Al2GePr2 (space group No. 71) | DFT (r2SCAN) (remark: 4f moments left out) | maximum on-site magnetic moment 0.12 μB | saturation magnetisation μ_0M_s 0.07 T | magnitude of the spin polarisation P at the Fermi energy 15 % | ferromagnetic stabilization energy relative to the lowest competing magnetic order 5 meV per magnetic atom
Er2Rh3Ga5 (space group Ibam), (110) surface | DFT (r2SCAN) | work function 4.07 eV
Au4Cu3In (space group No. 139), neutral vacant Cu site, Cu-rich | DFT (r2SCAN) | E_form 0.05 eV
GaHgSbTe (space group No. 160), Na interstitial | a hydrogen-like model (on r2SCAN+rVV10's band mass) (remark: a hydrogen-like estimate) | depth of the donor charge transition level from the CBM 0.00 eV | ionisation energy of the defect's deepest level with respect to the closer band edge 0.00 eV